DFT results

r²SCAN with HSE06 band edges run on ordered Sn0.5Ge0.5O2 [No. 65], nitrogen-for-oxygen substitution (N_O), site 4h at 0.21 0 0.5 (remark: further charges may be stable) finished: zero-phonon line for hole capture in charge state -1 = 2.29 eV, Franck–Condon relaxation energy on hole trapping by the -1 charge state = 0.94 eV, mean phonon energy Eph for capture of a hole by the -1 charge state = 57 meV, S (Huang–Rhys, lower bound) for h⁺ capture at q = -1 = 16.3, classical hole capture barrier from the configuration coordinate diagram (initial charge -1) = 0.49 eV, luminescence peak if a centre of charge -1 captures a hole radiatively = 1.35 eV
r²SCAN with HSE06 band edges run on Y2Mo3O12 [No. 113], oxygen interstitial (O_i) finished: zero-phonon line for hole capture in charge state -1 = 3.00 eV, Franck–Condon relaxation energy on hole trapping by the -1 charge state = 2.33 eV
HSE06 run on monoclinic HfO2, tantalum at an interstitial site (Ta_i) finished: zero-phonon line for hole capture in charge state +3 = 3.02 eV, Franck–Condon relaxation energy on hole trapping by the +3 charge state = 1.03 eV, luminescence peak if a centre of charge +3 captures a hole radiatively = 1.98 eV, full width at half maximum of the emission band at 300 K for hole capture at charge +3 = 0.65 eV
r²SCAN with HSE06 band edges run on YBS3O12 [C2/c], N on O's site, site 8f at 0.03 0.25 0.88 finished: E_ZPL (electron capture, initial charge 0) = 4.65 eV, structural relaxation energy after a defect of charge 0 captures an electron = 1.55 eV, mean phonon energy of the q → q − 1 electron-capture transition with q = 0 = 108 meV, lower bound on the Huang–Rhys factor S for electron capture in charge state 0 = 14.4, classical electron capture barrier ΔEb (initial charge 0) = 1.56 eV, peak photon energy emitted if electron capture by the 0 charge state is radiative = 3.10 eV
r²SCAN with HSE06 band edges run on Ba2Zr7O16 [No. 148], oxygen interstitial (O_i) (remark: further charges may be stable) finished: E_ZPL (electron capture, initial charge -1) = 3.13 eV, structural relaxation energy after a defect of charge -1 captures an electron = 1.38 eV, mean phonon energy of the q → q − 1 electron-capture transition with q = -1 = 63 meV, lower bound on the Huang–Rhys factor S for electron capture in charge state -1 = 21.9, classical electron capture barrier ΔEb (initial charge -1) = 0.55 eV, peak photon energy emitted if electron capture by the -1 charge state is radiative = 1.75 eV
r²SCAN with HSE06 band edges run on LuY3O6 [No. 5], yttrium vacancy (V_Y), site 4c at 0.0 0.28 0.25 finished: E_ZPL (electron capture, initial charge -2) = 3.67 eV, structural relaxation energy after a defect of charge -2 captures an electron = 1.05 eV, mean phonon energy of the q → q − 1 electron-capture transition with q = -2 = 49 meV, lower bound on the Huang–Rhys factor S for electron capture in charge state -2 = 21.6, classical electron capture barrier ΔEb (initial charge -2) = 1.63 eV, peak photon energy emitted if electron capture by the -2 charge state is radiative = 2.62 eV
r²SCAN+rVV10 with HSE06 band edges run on AgCd2InSe4 [I-42m], V on In's site finished: E_ZPL (electron capture, initial charge +1) = 0.84 eV, structural relaxation energy after a defect of charge +1 captures an electron = 0.22 eV, mean phonon energy of the q → q − 1 electron-capture transition with q = +1 = 24 meV, lower bound on the Huang–Rhys factor S for electron capture in charge state +1 = 9.1, classical electron capture barrier ΔEb (initial charge +1) = 0.45 eV, peak photon energy emitted if electron capture by the +1 charge state is radiative = 0.63 eV
r²SCAN with HSE06 band edges run on Tb3CuSnS7 [No. 173], magnesium-for-terbium substitution (Mg_Tb) (remark: further charges may be stable) finished: E_ZPL (electron capture, initial charge 0) = 1.90 eV, structural relaxation energy after a defect of charge 0 captures an electron = 0.27 eV, mean phonon energy of the q → q − 1 electron-capture transition with q = 0 = 33 meV, classical electron capture barrier ΔEb (initial charge 0) = 2.40 eV, peak photon energy emitted if electron capture by the 0 charge state is radiative = 1.62 eV, emission linewidth at 300 K for electron capture by the 0 charge state = 0.30 eV
r²SCAN with HSE06 band edges run on chalcopyrite-type BeSiP2, iron-for-beryllium substitution (Fe_Be) finished: E_ZPL (electron capture, initial charge +1) = 1.41 eV, structural relaxation energy after a defect of charge +1 captures an electron = 0.11 eV, peak photon energy emitted if electron capture by the +1 charge state is radiative = 1.31 eV, emission linewidth at 300 K for electron capture by the +1 charge state = 0.18 eV
r²SCAN with HSE06 band edges run on SrLuCuS3 [Cmcm], Zr on Lu's site (remark: further charges may be stable) finished: zero-phonon line for hole capture in charge state 0 = 1.64 eV, Franck–Condon relaxation energy on hole trapping by the 0 charge state = 0.37 eV, mean phonon energy Eph for capture of a hole by the 0 charge state = 29 meV, S (Huang–Rhys, lower bound) for h⁺ capture at q = 0 = 12.9, classical hole capture barrier from the configuration coordinate diagram (initial charge 0) = 1.08 eV, luminescence peak if a centre of charge 0 captures a hole radiatively = 1.27 eV
r²SCAN with HSE06 band edges run on Ra2B5O9I [No. 34], iodine vacancy (V_I), site 2b at 0 0.5 -0.13 finished: zero-phonon line for hole capture in charge state 0 = 3.55 eV, Franck–Condon relaxation energy on hole trapping by the 0 charge state = 0.62 eV, mean phonon energy Eph for capture of a hole by the 0 charge state = 56 meV, classical hole capture barrier from the configuration coordinate diagram (initial charge 0) = 3.49 eV, luminescence peak if a centre of charge 0 captures a hole radiatively = 2.93 eV, full width at half maximum of the emission band at 300 K for hole capture at charge 0 = 0.49 eV
r²SCAN with HSE06 band edges run on CaZnO2 [No. 33], calcium vacancy (V_Ca) finished: E_ZPL (electron capture, initial charge -1) = 2.09 eV, structural relaxation energy after a defect of charge -1 captures an electron = 0.83 eV, mean phonon energy of the q → q − 1 electron-capture transition with q = -1 = 53 meV, lower bound on the Huang–Rhys factor S for electron capture in charge state -1 = 15.7, classical electron capture barrier ΔEb (initial charge -1) = 0.47 eV, peak photon energy emitted if electron capture by the -1 charge state is radiative = 1.26 eV